Simulation summary

V8MoTc2 (C2/m) by r2SCAN meta-GGA => K$_0$ 226 GPa
GaCuMn (Imma) by r2SCAN meta-GGA => formation enthalpy -0.16 eV atom⁻¹
TlTb (Pm$\bar{3}$m) by r2SCAN+rVV10 => volumetric mass density 11.32 g/cm^3, Fermi-level density of states 0.664 per eV per atom
Ga$_2$GeSe (I$\bar{4}$2d), gap: HSE06, wavelength: 589, thickness: 500 by r2SCAN+rVV10 with independent particles and HSE06's gap, at long wavelengths => static refractive index in the independent-particle approximation 3.35, zero-frequency birefringence at the independent-particle level 0.072
fresnoite-type V$_3$Cs$_2$O$_8$ by r2SCAN meta-GGA => formation enthalpy -2.60 eV atom⁻¹
PbS (lead monosulfide) (Pm$\bar{3}$m) by r2SCAN meta-GGA => volumetric mass density 8.23 g/cm^3, E$_{hull}$ (compound itself excluded from the hull) 264 meV/atom, Fermi-level density of states 0.18 per eV per atom [experimental value: PbS (rock salt, Fm-3m): density = 7.6 g/cm³ (300 K)]
GaBe$_3$Ti$_2$ (R$\bar{3}$m) by r2SCAN meta-GGA => K$_0$ 132 GPa
InN (F-43m) by r2SCAN meta-GGA => K$_0$ 139 GPa [experimental value: InN (wurtzite, P63mc): bulk modulus = 139 GPa (from measured elastic constants)]